Computed values

RPBE on rescaled rev-vdW-DF2 geometries gives subsurface C_i below TiN(100) (1.4 C atoms/nm², lowest-energy site 2.15–4.3 Å below the surface) (remark: the same calculation in rev-vdW-DF2 missed its lab check on pure metals; a host atom moved far off its site; reference state: run without spin, though it may be magnetic) an E_rel with respect to C_ads of 2.39 eV.